Computed values

## 4H-SiC (#186), defect pair of a Si vacancy defect and C-site S, 4H polytype, charge +1, spin 3/2, on the hexagonal site of Si and the quasi-cubic site of C, about Cs symmetry, nucleus: Si with 4 C at 1.85 to 1.89 Å, 1.85 Å from the atom with the most spin, mean of 2 alike
DD-PBE0 on HSE06 geometries results
remark: a state with opposed spins is lower; the ground state is unsure; the isotropic part lacks core polarization
²⁹Si isotropic hf coupling (A_xx + A_yy + A_zz)/3: 10.0 MHz
anisotropic part b of the silicon-29 hyperfine interaction (where A∥ = a + 2b): 0.15 MHz